(100)-oriented LaPt2Ge surface (space group Pnma), 11.4-Å-thick slab by HISS -> computed VBM–CBM gap 0.00 eV